Calculated properties

r²SCAN predicts that an interstitial O2 molecule in amorphous In-Ga-Zn oxide (In:Ga:Zn = 3:1:1) (at a site beside a void where it rests at charge 0 as a triplet O2 molecule, with O bonded to no metal, and O bonded to no metal) (remark: a learned potential made the glass; not checked against measurements, and a related check on crystals missed; one site in one model) has an effective correlation energy U_eff of 0.43 eV.
HISS predicts that an O vacancy near the interface of orthorhombic Hf0.5Zr0.5O2(100) on amorphous SiO2 (0.3 Å into the orthorhombic Hf0.5Zr0.5O2 from interface 1, at a site bonded to 1 Hf + 1 Si + 1 Zr) (remark: one site in one model; the same calculation in HSE06 missed its lab check) has a defect effective U parameter centered on charge state +1 of -1.53 eV, a defect effective U parameter centered on charge state 0 of 1.94 eV and a defect effective U parameter centered on charge state -1 of 0.08 eV.
r²SCAN predicts that vacant O site near the boundary between non-crystalline Al2O3 and non-crystalline InGaZnO4 (1.6 Å into the amorphous InGaZnO4 from interface 2, at a site bonded to 2 In + 2 Zn) (remark: one site in one model; includes a wider rearrangement of the stack; not converged with the cell's size; a lower structure may be missing; the same calculation in HSE06 missed its lab check) has a defect effective U parameter centered on charge state +1 of -0.91 eV.
HISS gives nitrogen substituting for oxygen in amorphous InGaZnO4 (at an O site originally bonded to Ga at 1.86 Å, Zn at 1.97 Å, In at 2.21 Å) (remark: a learned potential made the glass; not checked against measurements, and a related check on crystals missed; a single hole may be bound too weakly; one site in one model) an effective correlation energy U_eff of -0.14 eV.
r²SCAN predicts that amorphous indium zinc oxide (In:Zn = 1:5 in atomic ratio) with interstitial oxygen (at a site where it rests at charge 0 as a peroxide ion, with O bonded to Zn at 1.99 Å, Zn at 2.01 Å, Zn at 2.30 Å, and O bonded to Zn at 1.96 Å, Zn at 2.05 Å) (remark: a learned potential made the glass; not checked against measurements, and a related check on crystals missed; a single hole may be bound too weakly; one site in one model; in a larger cell the conduction band may take its electrons) has an effective correlation energy U_eff of -0.25 eV.
HSE06 (relaxed in HSE06) predicts that an interstitial O2 molecule in amorphous In-Ga-Zn oxide (In:Ga:Zn = 3:1:2) (at a site beside a void where it rests at charge 0 as a triplet O2 molecule, with O bonded to no metal, and O bonded to no metal) (remark: a learned potential made the glass; not checked against measurements, and a related check on crystals missed; one site in one model; includes a lasting rearrangement of the glass) has an effective correlation energy U_eff of -0.67 eV.
r²SCAN gives the H interstitial near the interface between HfO2/SiO2 and Si0.75Ge0.25(001) strained to Si (0.4 Å into the Si0.75Ge0.25 from interface 4, the lower (001) face of Si0.75Ge0.25 against SiO2, bonded to 2 Si at charge +1, bonded to 1 Si at charge -1) (remark: one site in one model; the same calculation in HSE06 missed its lab check) a defect effective U parameter centered on charge state 0 of -0.50 eV.
DD-PBE0 predicts that O_i defect in amorphous In-Ga-Zn oxide, cation ratio In:Ga:Zn = 1:2:1 (at a site where it rests at charge 0 as a peroxide ion, with O bonded to Zn at 2.08 Å, Ga at 2.17 Å, In at 2.22 Å, and O bonded to Ga at 2.12 Å, In at 2.18 Å) (remark: a learned potential made the glass; not checked against measurements, and a related check on crystals missed; a single hole may be bound too weakly; one site in one model; a lower form of another sort isn't counted) has an effective correlation energy U_eff of -1.23 eV.
TASK gives interstitial H near SiO2 on Si-strained Si0.75Ge0.25(110) (0.6 Å into the Si0.75Ge0.25 from interface 2, bonded to 1 O at charge +1, bonded to 1 Si at charge -1) (remark: one site in one model; its depth differs with its charge; the same calculation in HSE06 missed its lab check) a defect effective U parameter centered on charge state 0 of -0.35 eV.
HISS gives N_O in amorphous In-Zn oxide (In:Zn = 5:1) (at an O site originally bonded to In at 2.09 Å, In at 2.14 Å, In at 2.19 Å) (remark: a learned potential made the glass; not checked against measurements, and a related check on crystals missed; a single hole may be bound too weakly; one site in one model) an effective correlation energy U_eff of -0.12 eV.
DD-PBE0 gives N_O in amorphous In-Ga oxide (In:Ga = 1:2) (at an O site originally bonded to Ga at 1.82 Å, In at 2.10 Å, In at 2.21 Å) (remark: a learned potential made the glass; not checked against measurements, and a related check on crystals missed; a single hole may be bound too weakly; one site in one model) an effective correlation energy U_eff of 0.74 eV.
r²SCAN gives oxygen vacancy near the HfO2/Si(001) interface (6.5 Å into the amorphous HfO2 from interface 1, the upper (001) face of Si against HfO2, at a site bonded to 3 Hf) (remark: one site in one model; a lower structure may be missing; the same calculation in HSE06 missed its lab check) a defect effective U parameter centered on charge state +1 of 0.54 eV.
TASK gives an O vacancy near the SiO2/4H-SiC interface on the polar basal-plane faces (0.7 Å into the amorphous SiO2 from interface 2, the C face, (000-1), of 4H-SiC against SiO2, at a site bonded to 1 C + 1 Si) (remark: one site in one model; the defect moves or rebonds away from this site; the same calculation in HSE06 missed its lab check) a defect effective U parameter centered on charge state -1 of -0.91 eV.
HSE06 gives a peroxo species hosting self-trapped holes (charge state +2) in amorphous In-Ga-Zn-O (cation composition 2:1:2) (on atoms within a few Å of an O site at the top of the valence band, originally bonded to Zn at 1.98 Å, In at 2.13 Å, In at 2.14 Å) (remark: a learned potential made the glass; not checked against measurements, and a related check on crystals missed; a single hole may be bound too weakly; one site in one model; includes a lasting rearrangement of the glass) an effective correlation energy U_eff of -0.88 eV.
r²SCAN predicts that an interstitial O2 molecule in amorphous In-Ga-Zn oxide (In:Ga:Zn = 1:1:4) (at a site beside a void where it rests at charge 0 as a triplet O2 molecule, with O bonded to no metal, and O bonded to Zn at 2.38 Å) (remark: a learned potential made the glass; not checked against measurements, and a related check on crystals missed; one site in one model) has an effective correlation energy U_eff of 0.35 eV.
HSE06 predicts that interstitial hydrogen near the interface between amorphous HfO2 and the underlying amorphous InGa3Zn2O8 (0.6 Å into the amorphous InGa3Zn2O8 from interface 2, bonded to 1 O at charge +1, bonded to 1 Ga + 1 Hf at charge -1) (remark: one site in one model; this method missed its lab check) has a defect effective U parameter centered on charge state 0 of -4.50 eV.
HISS gives the O-site N dopant in amorphous InGaZnO (In/Ga/Zn = 2/1/3) (at an O site originally bonded to Ga at 1.86 Å, Zn at 1.99 Å, Zn at 2.07 Å, In at 2.24 Å) (remark: a learned potential made the glass; not checked against measurements, and a related check on crystals missed; a single hole may be bound too weakly; one site in one model) an effective correlation energy U_eff of -0.37 eV.
HSE06 predicts that interstitial H near the interface of HfO2/SiO2 on Si0.5Ge0.5(001) strained to Si (0.3 Å into the Si0.5Ge0.5 from interface 1, the upper (001) face of Si0.5Ge0.5 against SiO2, bonded to 1 Ge + 1 Si at charge +1, bonded to 1 Si at charge -1) (remark: one site in one model; a lower state of another sort isn't counted; this method missed its lab check) has a defect effective U parameter centered on charge state 0 of -0.22 eV.
DD-PBE0 predicts that amorphous gallium zinc oxide (Ga:Zn = 5:1) with self-trapped holes forming a peroxide defect of charge +2 (on atoms within a few Å of an O site at the top of the valence band, originally bonded to Ga at 1.81 Å, Zn at 1.88 Å, Zn at 1.96 Å) (remark: a learned potential made the glass; not checked against measurements, and a related check on crystals missed; a single hole may be bound too weakly; one site in one model) has an effective correlation energy U_eff of 0.32 eV.
HSE06 predicts that an N vacancy near the SiO2/Si3N4 interface (6.2 Å into the amorphous Si3N4 from interface 2, at a site bonded to 3 Si) (remark: one site in one model; not converged with the cell's size; this method missed its lab check) has a defect effective U parameter centered on charge state -3 of 1.23 eV.
TASK gives an O vacancy near the interface of amorphous Al2O3 on amorphous SiO2 (5.9 Å into the amorphous SiO2 from interface 1, at a site bonded to 2 Si) (remark: one site in one model; not converged with the cell's size; the same calculation in HSE06 missed its lab check) a defect effective U parameter centered on charge state +1 of 0.37 eV, a defect effective U parameter centered on charge state 0 of 3.26 eV and a defect effective U parameter centered on charge state -1 of 0.42 eV.
DD-PBE0 gives amorphous indium gallium oxide (In:Ga = 2:1 in atomic ratio) with interstitial oxygen (at a site where it rests at charge 0 as a peroxide ion, with O bonded to In at 2.14 Å, In at 2.15 Å, and O bonded to In at 2.27 Å, In at 2.28 Å, In at 2.63 Å) (remark: a learned potential made the glass; not checked against measurements, and a related check on crystals missed; a single hole may be bound too weakly; one site in one model; includes a lasting rearrangement of the glass; a lower form of another sort isn't counted) an effective correlation energy U_eff of -1.50 eV.
TASK predicts that oxygen vacancy near the Al2O3/Ge(001) interface (1.4 Å into the amorphous Al2O3 from interface 1, the upper (001) face of Ge against Al2O3, at a site bonded to 1 Al + 1 Ge) (remark: one site in one model; includes a wider rearrangement of the stack; the carrier is trapped on other atoms nearby; not converged with the cell's size; a lower structure may be missing; the same calculation in HSE06 missed its lab check) has a defect effective U parameter centered on charge state +1 of -1.41 eV.
HSE06 predicts that a V_O centre in the near-interface region of the Al2O3/4H-SiC(0001) system (5.9 Å into the amorphous Al2O3 from interface 1, the Si face, (0001), of 4H-SiC against Al2O3, at a site bonded to 3 Al) (remark: one site in one model; includes a wider rearrangement of the stack; not converged with the cell's size; a lower structure may be missing; this method missed its lab check) has a defect effective U parameter centered on charge state +1 of -0.68 eV.
HISS gives an O vacancy near the interface of HfO2/SiO2 on Si(001) (0.1 Å into the amorphous HfO2 from interface 2, the first interface of SiO2 with HfO2, at a site bonded to 2 Hf + 1 Si) (remark: one site in one model; a nearby site is lower; a lower state of another sort isn't counted; the defect moves or rebonds away from this site; includes a wider rearrangement of the stack; not converged with the cell's size; a lower structure may be missing; the same calculation in HSE06 missed its lab check) a defect effective U parameter centered on charge state +1 of -2.19 eV.
r²SCAN gives the O-site N dopant in amorphous InGaZnO (In/Ga/Zn = 5/1/6) (at an O site originally bonded to Zn at 2.02 Å, In at 2.14 Å, Zn at 2.24 Å, In at 2.36 Å) (remark: a learned potential made the glass; not checked against measurements, and a related check on crystals missed; a single hole may be bound too weakly; one site in one model) an effective correlation energy U_eff of -0.32 eV.
HISS predicts that the O-site N dopant in amorphous InGaZnO (In/Ga/Zn = 4/2/3) (at an O site originally bonded to Ga at 1.85 Å, In at 2.09 Å, In at 2.14 Å) (remark: a learned potential made the glass; not checked against measurements, and a related check on crystals missed; a single hole may be bound too weakly; one site in one model; includes a lasting rearrangement of the glass) has an effective correlation energy U_eff of 1.28 eV.
HSE06 gives the O-site N dopant in amorphous InGaZnO (In/Ga/Zn = 1/4/1) (at an O site originally bonded to Ga at 1.83 Å, Ga at 1.87 Å, In at 2.25 Å) (remark: a learned potential made the glass; not checked against measurements, and a related check on crystals missed; a single hole may be bound too weakly; one site in one model) an effective correlation energy U_eff of 0.79 eV.
HSE06 (relaxed in HSE06) gives N on O's site in amorphous In-Ga-Zn oxide (In:Ga:Zn = 2:3:1) (at an O site originally bonded to Ga at 1.87 Å, In at 2.12 Å, In at 2.14 Å) (remark: a learned potential made the glass; not checked against measurements, and a related check on crystals missed; one site in one model) an effective correlation energy U_eff of -0.22 eV.
HSE06 (relaxed in HSE06) predicts that N_O in amorphous In-Ga oxide (In:Ga = 1:1) (at an O site originally bonded to Ga at 1.81 Å, In at 2.05 Å, In at 2.21 Å) (remark: a learned potential made the glass; not checked against measurements, and a related check on crystals missed; one site in one model) has an effective correlation energy U_eff of -0.19 eV.
HSE06 gives an ordinary Si-Si bond near the interface between SiO2 and Si(001) (model 2) (1.9 Å into the Si from interface 1, at a site bonded to 2 O + 2 Si) (remark: one site in one model; this method missed its lab check) a defect effective U parameter centered on charge state +1 of -1.18 eV.
HSE06 (relaxed in HSE06) gives O_i defect in amorphous In-Ga-Zn oxide, cation ratio In:Ga:Zn = 10:1:1 (at a site where it rests at charge 0 as a peroxide ion, with O bonded to In at 2.29 Å, In at 2.37 Å, and O bonded to Zn at 2.07 Å, In at 2.18 Å, In at 2.30 Å) (remark: a learned potential made the glass; not checked against measurements, and a related check on crystals missed; one site in one model) an effective correlation energy U_eff of -0.03 eV.